{"compound": "Na₂PtIr₂Se₆", "space_group": "C2/m, No. 12", "method": "DFT-r2SCAN", "⟨q_Bader⟩(Na) [e]": 0.86, "⟨q_Bader⟩(Pt) [e]": 0.19, "⟨q_Bader⟩(Ir) [e]": 0.28, "⟨q_Bader⟩(Se) [e]": -0.41}
{"compound": "δ3-MoN", "method": "DFT-r2SCAN", "L*": 78, "CIELAB a*": 2, "CIELAB b* (+ yellow, − blue)": 3, "C* (CIELAB color)": 4}
{"compound": "Ca₂Bi₁₀O₁₇", "space_group": "P1, No. 1", "method": "r2SCAN+rVV10", "⟨q_Bader⟩(Ca) [e]": 1.61, "⟨q_Bader⟩(Bi) [e]": 1.82, "⟨q_Bader⟩(O) [e]": -1.26}
{"compound": "LaYPd2", "space_group": "Amm2", "method": "DFT-r2SCAN", "worst-axis resistivity scaling figure of merit ρ0 × λ [×10⁻¹⁶ Ω m²]": 21.1}
{"compound": "La₂Ni₄InAs₃", "space_group": "P4̄m2, No. 115", "method": "DFT-HSE06", "theoretical VBM–CBM gap [eV]": 0.00}
{"compound": "KErMo2O8", "space_group": "Pbcn", "method": "DFT-r2SCAN", "Mo quadrupolar coupling constant CQ (absolute value) [MHz]": 4.66, "highest Mo NQR frequency [MHz]": 1.35}
{"compound": "D019 WIr₃", "method": "DFT-r2SCAN", "mean W Bader volume [Å^3]": 12.0, "mean Ir Bader volume [Å^3]": 15.3}
{"compound": "TaMoMn4", "space_group": "F-43m", "method": "DFT-r2SCAN", "maximum spin moment within an atomic sphere [μB]": 2.90, "min E(other magnetic orders) − min E(altermagnetic orders) [meV per magnetic atom]": -8.4}